| compound | space group | functional | result |
|---|---|---|---|
| MgUF5 | C2/c | r2SCAN+U | hole mass 3° off the c-axis 19 m₀ |
| yttrium tungsten nitride YWN₃ | Cmcm, #63 | r2SCAN meta-GGA | hole effective mass along the c axis 0.50 m₀; m*h,a 1.4 m₀; b-axis hole mass mh,b 32 m₀ |
| microcline KAlSi₃O₈ | - | r2SCAN meta-GGA | hole effective mass at 5° from [111] 2.5 m₀; hole effective mass at 13° from [11̄1̄] 16 m₀ |
| Sn2GeBr6 | P-3m1 | r2SCAN+rVV10 | mh (∥ ab) 2.9 m₀; hole effective mass along the c axis 5.0 m₀ |
| Na3CrRh2Se6 | C2/m | r2SCAN meta-GGA | hole effective mass at 15° from the a axis 1.4 m₀; b-axis hole mass mh,b 2.9 m₀; mh at 15° to the (001) plane normal 4.3 m₀ |
| RbPoO₂(OH) | P1̄, #2 | r2SCAN meta-GGA | mh at 7° to the (001) plane normal 1.4 m₀; hole mass mh at 19° off the b-axis 2.4 m₀; hole effective mass at 21° from the a axis 5.7 m₀ |
| samarium terbium nitride Sm₅Tb₃N₈ | R3̄m, #166 | r2SCAN meta-GGA | mh (∥ ab) 0.45 m₀; hole effective mass along the c axis 0.46 m₀ |
| cesium cobalt fluoride Cs₂Co₃F₈ | C2/m, #12 | r2SCAN+U | hole mass 4° off the c-axis 5.6 m₀; b-axis hole mass mh,b 9.0 m₀; valence-band hole effective mass at an angle of 4° to the reciprocal axis a* 19 m₀ |
| rubidium osmium bromide Rb₂OsBr₆ | I4/mmm, #139 | r2SCAN+rVV10 | mh (∥ ab) 1.4 m₀ |
| BaCuScTeSe₂ | Cmcm, #63 | r2SCAN+rVV10 | m*h,a 0.20 m₀; hole effective mass along the c axis 0.63 m₀; b-axis hole mass mh,b 2.5 m₀ |
| CAS2 | P3̄c1, #165 | r2SCAN meta-GGA | mh (∥ ab) 5.1 m₀; hole effective mass along the c axis 1.6 m₀ |
| C12H20CuN10O6 | P-1 | r2SCAN+rVV10 | hole effective mass at 25° from [101̄] 9.3 m₀; hole effective mass at 14° from [110] 20 m₀ |
| Na(N₂H₄)₂(BH₄) | Cc, #9 | r2SCAN meta-GGA | valence-band hole effective mass at an angle of 2° to the reciprocal axis a* 9.5 m₀; hole mass 2° off the c-axis 10 m₀; b-axis hole mass mh,b 14 m₀ |
| cesium potassium selenide CsKSe | Pnma, #62 | r2SCAN+rVV10 | b-axis hole mass mh,b 3.1 m₀; m*h,a 4.9 m₀; hole effective mass along the c axis 9.5 m₀ |
| TlThCl5 | Immm | r2SCAN+rVV10 | hole effective mass along the c axis 0.47 m₀; m*h,a 1.0 m₀ |
| K5NaI6 | C2/m | r2SCAN+rVV10 | hole effective mass at 2° from [101] 2.2 m₀; hole effective mass at 2° from [101̄] 2.4 m₀; b-axis hole mass mh,b 2.4 m₀ |
| CdI2-type SiS2 | P-3m1 | r2SCAN+rVV10 | mh (∥ ab) 0.41 m₀; hole effective mass along the c axis 4.4 m₀ |
| K₃YAs₂O₆ | P3̄m1, #164 | r2SCAN meta-GGA | mh (∥ ab) 1.4 m₀; hole effective mass along the c axis 2.0 m₀ |
| barium hafnium vanadium oxide Ba₂HfVO₆ | I4/mmm, #139 | r2SCAN+U | mh (∥ ab) 3.7 m₀; hole effective mass along the c axis 18 m₀ |
| CsLiCeTe3 | P21/m | r2SCAN+rVV10 | b-axis hole mass mh,b 2.3 m₀; hole effective mass along [101] 2.6 m₀; hole effective mass at 6° from [101̄] 17 m₀ |
| SnF3 | P42/mcm | r2SCAN meta-GGA | mh (∥ ab) 1.1 m₀; hole effective mass along the c axis 1.1 m₀ |
| C14H18O10S2 | P-1 | r2SCAN+rVV10 | hole effective mass at 17° from [011̄] 3.7 m₀; hole effective mass at 13° from [011] 5.6 m₀; hole effective mass at 10° from the a axis 13 m₀ |
| CsCF₅ | Amm2, #38 | r2SCAN meta-GGA | hole effective mass along the c axis 2.7 m₀; b-axis hole mass mh,b 3.1 m₀ |
| C₁₀H₁₁ClN₂OS | P1̄, #2 | r2SCAN+rVV10 | hole effective mass along [011] 3.4 m₀ |